Calculated properties

r²SCAN molecular dynamics predicts that the recoil ejection of Ru from the surface of ruthenium (0001) (clean starting surface, added oxygen coverage 7.9 nm⁻²) (out-of-plane outward kick to Ru, recoil energy 11.2 eV, surface bonds 9 Ru-Ru and 2 Ru-O, 1.16 Å below the highest atom, 0.76 nm² cell, T 0 K, one MD run) has a rise in potential energy 118.82 fs into the simulation of 8.74 eV, a rise in potential energy 154.82 fs into the simulation of 9.73 eV and a rise in potential energy 208.81 fs into the simulation of 9.44 eV.